F at the Σ3(111)[1-10] coherent twin boundary in fcc Ir, substitutional at Ir site, 3.12 solute atoms/nm²; LAK + Landauer transport (remark: the same calculation in r2SCAN missed its lab check on pure metals' clean boundaries; may not be converged); added area-specific resistance vs. the undoped boundary 0.284 fΩ m²; resistance-area product 0.384 fΩ m²; mean electron reflectance 41.6 %; Landauer G/A 1.084 ×10¹⁵ S/m²
Ni at the (11-24)[1-100] symmetric tilt grain boundary in hcp Ru, substituting for Ru, 1.55 solute atoms per nm²; PBEsol + Landauer transport (remark: the same calculation in r2SCAN missed its lab check on pure metals' clean boundaries; may not be converged); added area-specific resistance vs. the undoped boundary -0.001 fΩ m²; resistance-area product 0.740 fΩ m²; mean electron reflectance 56.5 %; Landauer G/A 0.7631 ×10¹⁵ S/m²
B interstitial at the (111) twin boundary of MnP-type NiSi, with 2.63 solute atoms per square nanometre; LAK + Landauer transport (remark: the same calculation in r2SCAN missed its lab check on pure metals' clean boundaries; may not be converged); added area-specific resistance vs. the undoped boundary 0.040 fΩ m²; resistance-area product 1.66 fΩ m²; mean electron reflectance 50.3 %; Landauer G/A 0.3022 ×10¹⁵ S/m²
N solute at the Σ5 (310)[001] STGB in bcc W, interstitial solute, 3.15×10¹⁴ atoms/cm²; r2SCAN + Landauer transport (remark: this method missed its lab check on pure metals' clean boundaries; the solute changed the boundary's structure; may not be converged); added area-specific resistance vs. the undoped boundary 0.090 fΩ m²; resistance-area product 1.22 fΩ m²; mean electron reflectance 51.6 %; Landauer G/A 0.4212 ×10¹⁵ S/m²
Ni substituting for Al at the Σ3 (111)[1-10] symmetric tilt grain boundary in CsCl-type RuAl, 1.62 solute atoms per nm²; PBEsol + Landauer transport (remark: the same calculation in r2SCAN missed its lab check on pure metals' clean boundaries; may not be converged; its magnetic state is unsure); added area-specific resistance vs. the undoped boundary 0.26 fΩ m²; resistance-area product 1.76 fΩ m²; mean electron reflectance 70.9 %; Landauer G/A 0.4033 ×10¹⁵ S/m²
θ-CuAl<sub>2</sub> (112)[1-10] STGB containing Ru substituted for Al, with 1.21 solute atoms per square nanometre; r2SCAN + Landauer transport (remark: this method missed its lab check on pure metals' clean boundaries; may include another fault beside the boundary; a lower structure may exist; a lower, rearranged form isn't counted; may not be converged); added area-specific resistance vs. the undoped boundary 0.197 fΩ m²; resistance-area product 0.785 fΩ m²; mean electron reflectance 43.8 %; Landauer G/A 0.5585 ×10¹⁵ S/m²
N solute at the Σ13(510)[001] symmetric tilt grain boundary of fcc Cu, interstitial solute, 1.02×10¹⁴ atoms/cm²; r2SCAN + Landauer transport (remark: this method missed its lab check on pure metals' clean boundaries; may not be converged); added area-specific resistance vs. the undoped boundary 0.154 fΩ m²; resistance-area product 0.266 fΩ m²; mean electron reflectance 23.1 %; Landauer G/A 0.8685 ×10¹⁵ S/m²
Ti solute at the Σ9 (114)[1-10] STGB in fcc Rh, substitutional at Rh site, 0.82 solute atoms/nm²; LAK + Landauer transport (remark: the same calculation in r2SCAN missed its lab check on pure metals' clean boundaries; may not be converged); added area-specific resistance vs. the undoped boundary 0.039 fΩ m²; resistance-area product 0.438 fΩ m²; mean electron reflectance 51.2 %; Landauer G/A 1.168 ×10¹⁵ S/m²
substitutional Ru on Ti sites at the (113) twin boundary in C54 TiSi<sub>2</sub>, solute coverage 2.79 nm⁻², axes a < b < c; LAK + Landauer transport (remark: the same calculation in r2SCAN missed its lab check on pure metals' clean boundaries; the solute changed the boundary's structure; may not be converged); added area-specific resistance vs. the undoped boundary 0.74 fΩ m²; resistance-area product 2.40 fΩ m²; mean electron reflectance 59.2 %; Landauer G/A 0.2467 ×10¹⁵ S/m²
Mg at the Σ3(111)[1-10] coherent twin boundary in fcc Al, substitutional at Al site, 7.24 solute atoms/nm²; r2SCAN + Landauer transport (remark: this method missed its lab check on pure metals' clean boundaries; the solute hardly binds there; the solute's site lies off the boundary plane; may not be converged); added area-specific resistance vs. the undoped boundary 0.067 fΩ m²; resistance-area product 0.202 fΩ m²; mean electron reflectance 22.0 %; Landauer G/A 1.089 ×10¹⁵ S/m²
Mo_Al substitution at the Σ5 (310)[001] STGB in Cu3Au-type Al<sub>3</sub>Sc, with 1.89 solute atoms per square nanometre; r2SCAN + Landauer transport (remark: this method missed its lab check on pure metals' clean boundaries; may not be converged); added area-specific resistance vs. the undoped boundary -0.020 fΩ m²; resistance-area product 1.77 fΩ m²; mean electron reflectance 50.7 %; Landauer G/A 0.2855 ×10¹⁵ S/m²
Ni-site Ti in the Σ5 (210)/[001] symmetric tilt GB of NiAl with the CsCl structure, with 1.36 solute atoms per square nanometre; LAK + Landauer transport (remark: the same calculation in r2SCAN missed its lab check on pure metals' clean boundaries; may not be converged); added area-specific resistance vs. the undoped boundary 0.363 fΩ m²; resistance-area product 1.21 fΩ m²; mean electron reflectance 55.2 %; Landauer G/A 0.4545 ×10¹⁵ S/m²
substitutional P on the Co sublattice at the Σ9 (221)[1-10] symmetric tilt boundary in fluorite CoSi<sub>2</sub>, with 0.79 solute atoms per square nanometre; r2SCAN + Landauer transport (remark: this method missed its lab check on pure metals' clean boundaries; the solute hardly binds there; the solute's site lies off the boundary plane; may not be converged); added area-specific resistance vs. the undoped boundary 0.1 fΩ m²; resistance-area product 2.08 fΩ m²; mean electron reflectance 62.8 %; Landauer G/A 0.3021 ×10¹⁵ S/m²